First-principles data

| Formula | Symmetry | Method | Calculated band gap [eV] |
|---|---|---|---|
| NiGe | I41/amd | HSE06 hybrid DFT | 0.00 |